DFT results

compound & symmetry & system & method & remark & result \\
\hline
NbSeTe & No. 187 & applied [11-20]–[0001] shear of +1.5% & PBE+D3(BJ) & - & electronic density of states near the Fermi level (within about 0.2 eV) 1.070 states/eV per atom; strain-induced change in total energy 0.171 meV per atom; shear stress τ 0.166 GPa \\
La2RuAlO6 & I4/m & +2.4% uniaxial strain along [001] & DFT-r2SCAN & doubtful: the cells may be in different spin or electronic states, so their differences needn't come from the stated change & electronic density of states near the Fermi level (within about 0.2 eV) 0.175 states/eV per atom; spin polarisation near the Fermi level -98.86 %; highest spin moment of any atom 0.607 μB \\
V2NbN3 & No. 174 & biaxially strained by +2.25% in the (0001) plane & DFT (LDA) & - & electronic density of states near the Fermi level (within about 0.2 eV) 0.260 states/eV per atom; strain-induced change in total energy 20.88 meV per atom; mean in-plane stress (negative in compression) 15.24 GPa \\
HfTaNiSi2 & No. 119 & - & DFT-PBEsol & - & electronic density of states near the Fermi level (within about 0.2 eV) 0.864 states/eV per atom \\
ZrSeTe & - & freestanding sheet, uniaxial ΔL/L0 = -0.8% along the in-plane direction orthogonal to a shortest lattice vector & DFT-PBEsol & - & electronic density of states near the Fermi level (within about 0.2 eV) 0.286 states/eV per atom; strain-induced change in total energy 0.396 meV per atom; uniaxial stress as force per unit width (positive for tension) -0.320 N/m \\
Ta3NbC4 & Pmmm & - & DFT-PBEsol & doubtful: the k-mesh, or the interpolation on it, may be too coarse & electronic density of states near the Fermi level (within about 0.2 eV) 0.316 states/eV per atom \\
shandite-type Ni3Sn2S2 & R-3m & +1% biaxial strain in the (11-20) plane & DFT-r2SCAN & - & electronic density of states near the Fermi level (within about 0.2 eV) 0.448 states/eV per atom \\
Ti & No. 191 & biaxially strained by -0.8% in the (11-20) plane & DFT (LDA) & - & electronic density of states near the Fermi level (within about 0.2 eV) 0.971 states/eV per atom; strain-induced change in total energy 1.466 meV per atom; mean in-plane stress (negative in compression) -1.872 GPa \\
MnFe3B4 & Pm & - & DFT (LDA) & - & electronic density of states near the Fermi level (within about 0.2 eV) 0.697 states/eV per atom; spin polarisation near the Fermi level -63.92 %; highest spin moment of any atom 1.510 μB \\
TaV2MoO6 & No. 146 & under uniaxial strain of -1% in the [0001] direction & DFT-PBEsol & - & electronic density of states near the Fermi level (within about 0.2 eV) 0.439 states/eV per atom; spin polarisation near the Fermi level 76.43 %; highest spin moment of any atom 1.488 μB \\
Hf2ZrCN & No. 160 & - & WC & - & electronic density of states near the Fermi level (within about 0.2 eV) 0.739 states/eV per atom \\
cubic VC & - & pressure: 6 GPa & DFT (LDA) & - & electronic density of states near the Fermi level (within about 0.2 eV) 0.527 states/eV per atom; average Fermi velocity 4.899 10⁵ m/s \\
LaGeAs & I-4m2 & - & DFT-PBE & - & electronic density of states near the Fermi level (within about 0.2 eV) 0.494 states/eV per atom \\
ordered Ta0.2Nb0.8N & No. 187 & - & DFT (LDA) & - & electronic density of states near the Fermi level (within about 0.2 eV) 0.104 states/eV per atom \\
LaIr2 & No. 227 & under uniaxial strain of +2.4% in the [110] direction & DFT (LDA) & - & electronic density of states near the Fermi level (within about 0.2 eV) 0.580 states/eV per atom \\
PbSnBi2 & No. 160 & pressure: 2 GPa & DFT-PBE & - & electronic density of states near the Fermi level (within about 0.2 eV) 0.502 states/eV per atom; average Fermi velocity 10.38 10⁵ m/s \\
AuIn3 & No. 223 & - & DFT-PBE & doubtful & electronic density of states near the Fermi level (within about 0.2 eV) 0.406 states/eV per atom \\
Co3Sn2 & R-3m & +4.5% biaxial strain in the (0001) plane & DFT-r2SCAN & - & electronic density of states near the Fermi level (within about 0.2 eV) 0.698 states/eV per atom; spin polarisation near the Fermi level -43.48 %; highest spin moment of any atom 1.548 μB \\
CaOsO2S & P4/mmm & - & SCAN & - & electronic density of states near the Fermi level (within about 0.2 eV) 0.414 states/eV per atom \\
CoCuGe2 & No. 31 & - & DFT-PBE & - & electronic density of states near the Fermi level (within about 0.2 eV) 0.462 states/eV per atom \\
α-MoB2 & P6/mmm & - & DFT-PBEsol & - & electronic density of states near the Fermi level (within about 0.2 eV) 0.487 states/eV per atom; average Fermi velocity 6.532 10⁵ m/s \\
Tl3Al & P-6m2 & at 0.5 GPa & DFT (LDA) & doubtful & electronic density of states near the Fermi level (within about 0.2 eV) 0.338 states/eV per atom \\
Sc3CoC4 & Immm & -3% uniaxial strain along [100], other dimensions held & DFT (LDA) & - & electronic density of states near the Fermi level (within about 0.2 eV) 0.384 states/eV per atom; strain-induced change in total energy 10.27 meV per atom; stress along the uniaxial loading direction (positive for tension) -10.61 GPa \\
Zn6SnPbO2 & No. 225 & - & WC & - & electronic density of states near the Fermi level (within about 0.2 eV) 0.363 states/eV per atom \\